According to RPBE//rev-vdW-DF2, the reaction Ru(C6H6)(tmm)* → Ru(cyclo[CCHCHCHCHCH])(tmm)* + H* on Ru(0001) precovered with 10.1 H per nm² (1.59 nm² cell, tmm: trimethylenemethane) (remark: the barrier may be too high, as the path starts above the reactants' lowest state; the search may have missed a lower arrangement of the layer; any barrier to entering the layer is left out) has an energy of the transition state relative to the gas-phase reactant of 1.00 eV.
According to r2SCAN+rVV10//rev-vdW-DF2, the reaction Si2H6* → 2 SiH3* on Mo(110) precovered with 8.9 Cl per nm² (1.12 nm² cell) (remark: the same calculation in rev-vdW-DF2 missed its lab check on clean surfaces' barriers; the layer rearranges into a higher form than its reference, and a lower one may exist; any barrier to entering the layer is left out; only an estimate, as no saddle converged) has an energy of the transition state relative to the gas-phase reactant of 0.86 eV.
According to r2SCAN+rVV10//rev-vdW-DF2, the reaction Rh(EtCp)(cod)* → Rh(cyclo[CH2CH2CHCHCH2CHCHCH])(EtCp)* + H* on Rh(211) precovered with 1.1 (EtCp) per nm² (1.78 nm² cell, cod: 1,5-cyclooctadiene) (remark: the same calculation in rev-vdW-DF2 missed its lab check on clean surfaces' barriers; the slab's lower magnetic state isn't used) has an energy of the transition state relative to the gas-phase reactant of -2.43 eV and an energy of the transition state less that on the clean surface, both relative to the gas of 0.93 eV.